Calculated properties

DFT (PBEsol) gives orthorhombic CaPb2Te3 in Immm (uniaxially strained by -1% along [010]) a mh* (harmonic average over directions) of 0.148 m0, an E_strain of 1.312 meV per atom and an applied uniaxial stress (σ > 0 for tension) of -1.233 GPa.